Computed values

* the gas-phase dissociative ionization e⁻ + CoCp(CO)(NCMe) → CoCp(CO) + MeCN⁺ + 2 e⁻, NCMe: acetonitrile: r2SCAN-D4//ωB97X-D3(BJ) (remark: not checked against measurements; the double hybrid and the other functionals disagree; a ground state's spin is unsure) 0 K thermochemical threshold energy 12.57 eV
* gas-phase ion-pair formation e⁻ + P(iPr)3 → P(iPr)2⁻ + iPr⁺ + e⁻: r2SCAN-D4//ωB97X-D3(BJ) (remark: not checked against measurements) 0 K thermochemical threshold energy 9.01 eV